When an O atom (bonded to 4 In at 2.19 to 2.34 Å) in amorphous In-Zn oxide (In:Zn = 2:1) (defect-free, quenched sample 6) is calculated with HSE06 on r²SCAN geometries (remark: such values missed their lab check; a learned potential made the glass), the electric quadrupole coupling constant C_Q of the O-17 nucleus is 3.08 MHz. We ran PBEsol ΔSCF on r²SCAN+rVV10 geometries on a Co atom (in C12H9Co2O6; bonded to 5 C and Co; one of 2 alike) of reacted dicobalt hexacarbonyl tert-butylacetylene (split into C12H9Co2O6 (on N and Si) and H (on N)) on bare (0001)-oriented β-Si$_{3}$N$_{4}$ surface (coverage 0.67 per nm²) (remark: not checked against measurements; the surface is metastable, as it has a lower form; other products may be lower; less sure for a transition metal in a compound) and found that its core-level Co 2p3/2 binding-energy shift (relative to Co bonded to 5 C and Co in gaseous CCTBA) is -0.98 eV. When the reaction Ru(CH3C(O)CHC(CH2)O)(acac)(CO)2* → Ru(acac)(CO)2* + CH3C(O)CHC(CH2)O* on Ru(0001) (acac: acetylacetonate) is calculated with harmonic transition-state theory on r²SCAN+rVV10//rev-vdW-DF2 (remark: the same calculation in rev-vdW-DF2 missed its lab check on barriers; a ligand is bound by another atom than usual; the barrier may be far too high, as the top wasn't joined to the reactant; no saddle, as the path falls straight to the products), the log10 of the site-normalized backward rate constant in s⁻¹ at unit coverages, 300 °C is 3.5. We ran binary-encounter-Bethe (BEB) theory on G0W0 levels//ωB97X-D3(BJ) on gaseous SnH2Cl (name: chlorodihydridotin) (remark: not checked against measurements) and found that its σ$_{ion}$ (total, electron impact, 10 eV) is 0.142 Å², its σ$_{ion}$ (total, electron impact, 12 eV) is 0.518 Å², its σ$_{ion}$ (total, electron impact, 15 eV) is 2.00 Å², its σ$_{ion}$ (total, electron impact, 20 eV) is 4.33 Å², its σ$_{ion}$ (total, electron impact, 30 eV) is 7.08 Å² and its σ$_{ion}$ (total, electron impact, 50 eV) is 8.71 Å². We ran optB88-vdW//rev-vdW-DF2 on adsorbed CHCCHC on θ-CuAl$_{2}$(101) with mixed Al/Cu termination (remark: the same calculation in rev-vdW-DF2 missed its lab check) and found that its E$_{f}$ (vs. CH$_{4}$(g), H$_{2}$(g)) is 6.34 eV. When aqueous [Ru(C5H7O2)(OH)(H2O)3] (octahedral, singlet, ligand bound by 2 carbonyl O; ligand, in any protonation state: acetylacetonate) is calculated with B3LYP-D4/C-PCM with no outer waters, the bond distance d(O–H) for the H with the most positive atomic charge is 0.971 Å, the ZPE is 522.7 kJ mol⁻¹ and the ruthenium coordination number (CN) is 6. We ran RPBE//rev-vdW-DF2 on the reaction Ru(acac)2(CO)2* → Ru(acac)(CO)2* + acac* on Al-terminated RuAl(100) precovered with 14.9 Al per nm² (1.61 nm² cell, acac: acetylacetonate) (remark: the layer is metastable; the clean surface was searched harder than the layer; DFT didn't follow the whole path; it binds differently on the clean surface) and found that its transition-state destabilization relative to the clean surface, both energies referenced to the gas (positive = less stable) is 1.95 eV. When Pd on Ge's site in diamond-cubic Ge [Fd-3m] (net spin 0 μB at charge 0 and 1 μB at charge -1) is calculated with DD-r²SCAN (remark: the spin is unsure; such values missed their lab check), the vertical optical emission energy, conduction band to defect, charge 0 before capture is 0.20 eV, the vertical photoionization energy for electron emission from charge state -1 is 0.42 eV, the E$_{em}$ for hole capture at q = -1 (vertical, if radiative) is 0.28 eV and the vertical photoionisation energy for hole release from charge state 0 is 0.50 eV. When the B–Pt complex ($\mathrm{B_{Si}}$–$\mathrm{Pt_{Si}}$) in elemental silicon (Si) (in its lowest form at each charge) is calculated with HSE06, the Ω$_{rel}$ at q = 0 is -20.6 Å^3, the dE_f/dε for biaxial strain in the (001) plane, tension positive, q = 0 is 158 meV/%, the minimum ∂E$_{form}$/∂ε over orientations, uniaxial tension along [110] with lateral relaxation, charge state 0 is 46 meV/% and the highest slope of formation energy vs. tensile strain among defect orientations, uniaxial stress along [110], charge 0 is 102 meV/%. We ran ωB97X-D3(BJ) on the gas-phase silylation Pt(MeCp)(CH3)3 + Si2Cl6 → Pt(SiCl3)(MeCp)(CH3)2 + SiCl3CH3 and found that its internuclear separation of the reacting Pt–C bond in the first reactant is 2.05 Å, its MBO(Pt–C) for the reacting bond in the first reactant is 0.95, its Hirshfeld partial charge on the Pt atom of the first reactant is 0.49 e, its length of the reacting Si–Si bond in the second reactant is 2.31 Å, its Mayer bond order of the reacting Si–Si bond in the second reactant is 0.90 and its Hirshfeld partial charge on Si at the reaction site of the second reactant is 0.24 e. We ran HSE06 on Ga-site Ni in gallium monophosphide (GaP) (net spin 3 μB at charge 0 and 2 μB at charge -1) (remark: such energies were too low in their lab check) and found that its vertical optical emission energy, conduction band to defect, charge 0 before capture is 1.74 eV, its vertical photoionization energy for electron emission from charge state -1 is 2.09 eV, its E$_{em}$ for hole capture at q = -1 (vertical, if radiative) is 0.17 eV and its vertical photoionisation energy for hole release from charge state 0 is 0.52 eV. When the gas-phase electron-impact dissociative ionization e + Cr(CO)$_{5}$(N$_{2}$) → Cr(CO)$_{5}$⁺ + N$_{2}$ + 2e is calculated with ωB97M-V//ωB97X-D3(BJ) (remark: far from the other functionals; a ground state's spin is unsure), the thermodynamic threshold (T = 0 K) is 8.25 eV. We ran harmonic transition-state theory on r²SCAN+rVV10//rev-vdW-DF2 on the dissociation of adsorbed CH$_{3}$CH(CH$_{2}$)NCHCNC(CH$_{3}$)CH$_{3}$ into adsorbed CH$_{3}$CH(CH)NCHCNC(CH$_{3}$)CH$_{3}$ and H on the Co/Si-terminated CoSi$_{2}$(110) surface (remark: the same calculation in rev-vdW-DF2 missed its lab check on barriers) and found that its 200 °C forward rate constant, log10(k/s⁻¹) is 9.4, its 300 °C forward rate constant, log10(k/s⁻¹) is 10.1, its 400 °C forward rate constant, log10(k/s⁻¹) is 10.5 and its log10 of the site-normalized backward rate constant in s⁻¹ at unit coverages, 300 °C is 9.1. When Sn migration by the vacancy mechanism in ScAl [Pm-3m] (on Al's site, paired with a vacancy of Al) is calculated with PBEsol on r²SCAN geometries (remark: not checked against measurements; the whole cell distorts, so it may depend on the cell's size; an upper bound; activation energies built on it missed their lab check), the 3D migration barrier is 2.56 eV and the maximum saddle-point energy of the dopant-moving jumps, with the lowest dopant–vacancy pair as zero is 2.41 eV. When (Y, Mo) co-doped monoclinic HfO$_{2}$ (P21/c) with 12.5% Y and 6.25% Mo on the cation sites (stress-free, one quasi-random Hf26Y4Mo2O64 cell) is calculated with r²SCAN+rVV10, the effective CN of Y is 6.7, the average length of bonds to Y is 2.250 Å, the effective CN of Hf is 6.6, the average length of bonds to Hf is 2.126 Å, the effective CN of Mo is 5.9 and the average length of bonds to Mo is 1.955 Å. We ran LAK on r²SCAN geometries on an O atom (bonded to 1 In, 1 Ga and 2 Zn; 3.23 Å from the defect) at an O vacancy holding one H (charge -1; as H on metal; the missing O was bonded to 1 In and 2 Zn; nearest metals Zn at 1.7 Å, Zn at 1.9 Å, In at 2.3 Å, Ga at 3.3 Å and Ga at 3.7 Å) in amorphous phase of In-Ga-Zn-O with 1:2:1 cation stoichiometry (remark: such values missed their lab check; a learned potential made the glass; metals trap two of the electrons, and in HSE06 such forms are almost never as stable as charge +1) and found that its electric quadrupole coupling constant C_Q of the O-17 nucleus is -0.71 MHz.